Computed values

Task: estimate the MACE-MPA-0 (machine-learned potential) result for a two-dimensional crystal of Ga6 S3 Se2 Te1.
Answer: largest normal-mode wavenumber at the simulation cell's Brillouin-zone center 292.9 cm⁻¹